Simulation summary

When P substituting for O (P_{O}) in wurtzite ZnO (neutral, 1 unpaired electron, 1e20 defects/cm³) is calculated with HSE06 (partly with r2SCAN force constants) + T-matrix and Boltzmann transport (remark: the same calculation in r2SCAN missed its lab check; leaves out scattering by the defect's spin or reorientation; the change in the bonds probably reaches beyond the atoms calculated; the longest shear waves are probably too slow), the average rate of phonon scattering by defects at 0.5 THz is 0.23 ns⁻¹ and the average rate of phonon scattering by defects at 1 THz is 3.5 ns⁻¹.